Calculated properties

According to r²SCAN+rVV10 with HSE06 band edges, rock-salt NiO(100)/tetragonal MnO$_2$(100) has a valence offset (film less substrate) of -0.02 eV and a conduction offset (film less substrate) of 2.83 eV.

According to HSE06 hybrid DFT, tetragonal ZnSiAs$_2$(100)/chalcopyrite MgGeP$_2$(100), coincidence cell 2 (remark: not checked against measurements) has a valence offset (film less substrate) of 0.72 eV and a conduction offset (film less substrate) of 0.33 eV.

At the r²SCAN+rVV10 with HSE06 band edges level, orthorhombic YF$_3$(010)/SiC(110) (F$\bar{4}$3m) shows a valence offset (film less substrate) of -5.63 eV and a conduction offset (film less substrate) of 2.46 eV.

At the r²SCAN+rVV10 with HSE06 band edges level, trigonal ZrSe$_2$(0001)/ε-GaSe(0001) shows a valence offset (film less substrate) of -0.34 eV and a conduction offset (film less substrate) of -1.27 eV.

According to r²SCAN+rVV10 with HSE06 band edges, monoclinic ZrS$_3$(001)/cubic BaTe(100) has a valence offset (film less substrate) of -1.59 eV and a conduction offset (film less substrate) of -1.67 eV.

At the r²SCAN+rVV10 with HSE06 band edges level, monoclinic AlGa$_3$N$_4$(010) [wurtzite (11-20)]/zircon-type ZrSiO$_4$(110) shows a valence offset (film less substrate) of 2.47 eV and a conduction offset (film less substrate) of -0.28 eV.

At the r²SCAN+rVV10 with HSE06 band edges level, monoclinic HfS$_3$(001)/cubic AlAs(110) shows a valence offset (film less substrate) of -0.72 eV and a conduction offset (film less substrate) of -0.76 eV.

At the r²SCAN+rVV10 with HSE06 band edges level, trigonal SiO$_2$(10$\bar{1}$0)/HfO$_2$(010) (Pbca) shows a valence offset (film less substrate) of -0.45 eV and a conduction offset (film less substrate) of 1.40 eV.